| Compound | Space group | Case | Functional | Remark | Surface energy [J/m²] |
|---|---|---|---|---|---|
| PtPd2Te3Se3(11-20) surface | P3m1 | 7.8 Å film | PBEsol | - | 0.86 |
| aluminium diboride(11-20) surface | P6/mmm | 6.0 Å film | r2SCAN | - | 2.22 |
| KIrSe2(11-20) surface | R-3m | 11.6 Å film | PET-OMAD-S (machine-learned potential) | - | 0.88 |
| CaScSe2(100) surface | P4/nmm | 9.9 Å film | PBEsol | - | 0.86 |
| Rb2MgFeH6(11-20) surface | P-3m1 | 11.9 Å film | PBEsol | - | 0.32 |
| cobaltite (cobalt arsenide sulfide) | - | (010) surface plane, 5.5 Å film | HSEsol | doubtful: it includes the strain energy of another functional's geometry | 1.51 |
| ZrRh5In4(110) surface | P4/mmm | 9.2 Å film | r2SCAN | - | 1.21 |
| V5GaAl2 | I4/mmm | (100) surface, 5.5 Å film | HISS | doubtful: it includes the strain energy of another functional's geometry | 2.27 |
| Y4Zn3Al(10-10) surface | R-3m | 5.8 Å film | PET-MAD-S 1.6 (machine-learned potential) | - | 1.26 |
| IrIn2O6(100) surface | Pnnm | 10.0 Å film | HSE06 | doubtful: it includes the strain energy of another functional's geometry | 0.71 |
| Zr3Pd2In(110) surface | P4/mmm | 4.4 Å film | r2SCAN | - | 1.44 |
| IrPdGe(100) surface | P4/nmm | 3.8 Å film | PBEsol | - | 1.67 |
| Rh3In(100) surface | I4/mmm | 7.9 Å film | r2SCAN | - | 1.97 |
| Fe5Pd7 | C2/m | (100) surface, 13.2 Å film | r2SCAN+rVV10 | doubtful: it includes the strain energy of another functional's geometry | 2.50 |
| Hf2PtGe2(010) surface | C2/m | 6.1 Å film | r2SCAN | - | 1.92 |
| Zr2N2O(100) surface | I4/mmm | 12.0 Å film | SevenNet-l3i5 (machine-learned potential) | - | 0.89 |
| Ti2PtNi2(100) surface | P4/mbm | 10.1 Å film | PET-OMat-S (machine-learned potential) | - | 2.09 |
| Ni3Au2In2(0001) surface | R-3m | 6.7 Å film | WC | doubtful: it includes the strain energy of another functional's geometry | 1.49 |
| Co3Pd2Ni3(11-20) surface | R3m | 5.1 Å film | PET-OMat-S (machine-learned potential) | - | 1.94 |
| Hf4NbC2N3(010) surface | Cm | 9.0 Å film | r2SCAN+D3(BJ) | - | 2.07 |
| Ti3Ta(100) surface | Imm2 | 5.6 Å film | SOGGA | doubtful: it includes the strain energy of another functional's geometry | 2.35 |
| Sr4Mg5La(101) surface | P4/mmm | 12.0 Å film | r2SCAN+SOC | doubtful: it includes the strain energy of another functional's geometry | 0.69 |
| Ti3IrCo2 | P-3m1 | (10-10) surface, 11.0 Å film | SevenNet-0 (machine-learned potential) | - | 1.62 |
| La2NiAgZn(010) surface | P2_1/m | 4.5 Å film | HISS+SOC | doubtful: it includes the strain energy of another functional's geometry | 0.98 |
| BaIrCu(100) surface | C2/m | 15.9 Å film | PBEsol | - | 0.64 |
| Tl2CdGeS4(001) surface | I-42m | 16.2 Å film | LDA | doubtful: it includes the strain energy of another functional's geometry | 1.00 |
| La4YGa5 | P4/mmm | (101) surface, 10.8 Å film | r2SCAN | - | 1.19 |
| PuCu2Si2(100) surface | I4/mmm | 7.9 Å film | PET-OMat-S (machine-learned potential) | not the ground state | 1.53 |
| Ni5In(100) surface | Cmmm | 7.3 Å film | PET-OMat-S (machine-learned potential) | - | 1.86 |
| Mg4Co(001) surface | C2/c | 11.7 Å film | PBEsol | - | 0.91 |
| Hf2CN4(10-11) surface | P-3m1 | 14.2 Å film | PBEsol | - | 1.01 |
| magnesium tin nitride(100) surface | Pna2_1 | 8.9 Å film | PET-OMat-S (machine-learned potential) | - | 1.50 |